According to r²SCAN+U, orthorhombic PbFe4TeO9 (space group Pmc21, no. 26) has a largest atomic moment of 3.88 μB, a magnetisation of 0.00 T and a lead of parallel spins over the best other order of -183.5 meV per magnetic atom.